r²SCAN with spin–orbit coupling run on Be1 Li1 O4 P1 [R3] finished: spin-orbit-induced spin splitting in the valence band = 0.00 meV, conduction band spin-splitting energy = 0.00 meV